Computed values

Calculations on Zr4PTe5 [C2/m] with r2SCAN yield a K0 of 54 GPa. Calculations on intermetallic Fe5Ga3 [Cmmm, No. 65] with r2SCAN yield a magnetic moment of 1.63 μB/atom. Calculations on Mg8RuIr7F48 (magnesium ruthenium iridium fluoride) [R-3, No. 148] with r2SCAN yield a volumetric mass density of 5.31 g/cc, a signed distance to the hull of all other phases (positive above) of 0 meV/atom and a cohesion energy of 4.26 eV atom⁻¹. With r2SCAN, we obtain for Co6AlGe (cobalt aluminum germanide) [P4/mmm, No. 123] a volumetric mass density of 8.32 g/cc, a signed distance to the hull of all other phases (positive above) of 27 meV/atom, a cohesion energy of 4.61 eV atom⁻¹ and a DOS(EF) of 0.39 per eV per atom. Calculations on Sc5Pd3 [P4/mmm] with r2SCAN yield an E_form of -0.67 eV atom⁻¹. With r2SCAN, we obtain for intermetallic Zr2Mo3Ir [P63/mmc, No. 194] a volumetric mass density of 10.34 g/cc, a signed distance to the hull of all other phases (positive above) of 26 meV/atom, a cohesion energy of 6.26 eV atom⁻¹ and a DOS(EF) of 0.84 per eV per atom. With r2SCAN, we obtain for Zr12Zn12O (zirconium zinc oxide) [F-43m, No. 216] (spin polarisation off) an E_form of -0.53 eV atom⁻¹. Calculations on the (-121) surface of Hg7In32MoSe24 [P1] with r2SCAN+rVV10 yield an E_surf of 0.46 J m⁻². With r2SCAN, we obtain for KLi2BO3 [Pnma, No. 62] a magnetic moment of 0.00 μB/atom. Calculations on intermetallic Pd6AgHg5 [P2/m, No. 10] with r2SCAN+rVV10 yield an E_form of -0.25 eV atom⁻¹. With a learned potential, on slabs that it relaxed and DFT didn't, we obtain for beta-VTeO4 [P21/c] (face: (0 1 0)) an average surface energy of the equilibrium crystal shape from slabs relaxed with a machine-learned potential rather than DFT of 0.65 J m⁻², a percentage area of the dominant form in the equilibrium habit, from slabs optimised with a machine-learned interatomic potential and not DFT of 33 %, an equilibrium crystal shape (ECS) flatness (slabs relaxed by ML potential, not DFT) of 1.28, an elongation of the Wulff construction from slabs optimized with a machine learning interatomic potential but not with DFT of 1.85, a Wulff particle sphericity Ψ (surface slabs relaxed by a machine-learning force field, not DFT) of 0.83 and an area fraction of {010} facets in the Wulff shape (MLIP-relaxed slabs, no DFT relaxation) of 31 %. With r2SCAN, we obtain for Zn7TiTa8O28 [P1] (remark: the magnetic order is undecided) a largest atomic magnetic moment of 0.88 Bohr magnetons, a magnetization of 0.04 T and a min(E_non-FM) − EFM of 0.0 meV per magnetic atom. With PBEsol, we obtain for Ti2Si3 [Fmmm] a modulus of rigidity (G) of 105 GPa and a Young's modulus (Y) of 252 GPa. With r2SCAN, we obtain for Mg2IrGe (magnesium iridium germanide) [P63/mmc, No. 194] a magnetic moment of 0.00 μB/atom. With r2SCAN, we obtain for the (111) face of Zr4Zn2O (zirconium zinc oxide) [Fd-3m, No. 227] (remark: on the Zr side of (111), next to Zr) a H2O dissociation barrier relative to the adsorbed molecule at the r2SCAN level of 0.10 eV, a r2SCAN transition-state energy for H2O dissociation of -0.76 eV and a DFT-r2SCAN energy of side-by-side H2O dissociation products of -3.97 eV. Calculations on Mg6Se5S [C2/m, No. 12] with DD-RSH-CAM with spin-orbit coupling yield a calculated E_gap of 3.12 eV. With r2SCAN, we obtain for the (010) face of intermetallic WMn8Ni9Al18 [C2/m, No. 12] an E_surf of 1.76 J m⁻². Calculations on the (100) face of stibnite-type BiSbSe3 with r2SCAN+D4 yield a valence band maximum below the vacuum level of 5.47 eV. Calculations on Sr2HoIrO6 [C2/m] with r2SCAN yield a mean atomic volume of 13.7 A^3/atom. With HSE06, we obtain for Sr2GeO4 [P21/c, No. 14] a calculated E_gap of 5.52 eV. With r2SCAN, we obtain for Hf3N [P63/mmc] a magnetic moment of 0.00 μB/atom. Calculations on intermetallic ZrMnFe [Cmcm, No. 63] with r2SCAN yield a volumetric mass density of 7.14 g/cc, a signed distance to the hull of all other phases (positive above) of 72 meV/atom, a cohesion energy of 4.64 eV atom⁻¹ and a DOS(EF) of 0.82 per eV per atom. With r2SCAN, we obtain for intermetallic AgAuZn2 [Fm-3m, No. 225] an E_form of -0.15 eV atom⁻¹. Calculations on the (100) face of Ca5Ga2N4 (calcium gallium nitride) [Cmce, No. 64] with r2SCAN yield a r2SCAN E_ads(H2, molecular) of -0.08 eV.